First-principles data

Measurements on GaSe (phase not stated) find an electron mobility of 60 cm²/(V s) and a hole mobility of 20 cm²/(V s) (298 K). Calculations on GaSe in C2/m with PBEsol on HSE06 bands + SOC yield a μ_n (directional avg., T = 300 K) of 213.0 cm²/Vs and a 300 K hole mobility μ_p, avg. over crystal directions of 137.2 cm²/Vs.
Calculations on RbKAu2SeS in Amm2 (-0.5% biaxial strain in the (001) plane) with TPSSh yield a calculated lowest direct band-gap energy E_dir of 2.894 eV.
Calculations on AgRhCo₄Al₆ in I4/mmm with r2SCAN+rVV10 yield a near-Fermi-level density of states (DOS, window half-width ≈ 0.4 eV) of 0.380 states/eV per atom.
Calculations on Zr₃Cu₄Ge₂ in P-62m with DFT-PBEsol (remark: doubtful) yield an electron-phonon resistivity at 300 K of 80.4 μΩ cm.
With DFT-HSE06, we obtain for Zn₂Ga₂O₅ in R3m (biaxially strained by +3% in the (10-10) plane, cell otherwise fixed) a calculated lowest direct band-gap energy E_dir of 2.661 eV and a mean in-plane stress σ_∥ (positive = tensile) of 10.31 GPa.
With DFT-PBEsol, we obtain for LaGaSi in I4₁md a near-Fermi-level density of states (DOS, window half-width ≈ 0.2 eV) of 0.275 states/eV per atom.
With PET-OMat-S+D3(BJ) (machine-learned potential), we obtain for BiInS₃ in Cmc2₁ (remark: without LO-TO splitting) a highest phonon wavenumber at q = 0 (without LO–TO splitting) of 327 1/cm.
Calculations on Ge₄RuP₄ in P1 with TPSS yield a hole eff. mass (directional harmonic avg.) of 1.159 m_0.
Calculations on MgHfIrAl in F-43m with PET-OMAD-S (machine-learned potential) yield a G_Hill of 50.26 GPa, a Hill-averaged Young's modulus of 135.2 GPa, a C11 of 173.4 GPa, a C12 of 132.0 GPa, a C44 of 89.63 GPa and a Poisson's ratio (Voigt–Reuss–Hill average) of 0.345.
With WC, we obtain for Au₂Ni₃AgIn₂ in C222 (remark: doubtful: it includes the strain energy of another functional's geometry) a ΔE_mix vs. I-4m2 AuAg₂In and I-4m2 AuNi₂In of 44.57 meV per atom.
With DFT-PBEsol, we obtain for MoRu₂Ni in P4/mmm an average volume per atom of 13.0 Å³/atom.
With DFT-r2SCAN, we obtain for Ir₂ZnAl in I4/mmm an average volume per atom of 13.4 Å³/atom.